Calculations on TaSbO5 (I4mm) with LDA (remark: doubtful: it includes the strain energy of another functional's geometry) yield a heat of formation of -2.16 eV/atom.